DFT results

Within PET-OMat-S (machine-learned potential), ordered Mg0.5Zn0.5O in P-4m2, No. 115 ((001) biaxial strain, ε = -2%) is found to have an energy relative to the unstrained cell of 3.736 meV/atom and a mean in-plane stress, positive in tension of -2.482 GPa.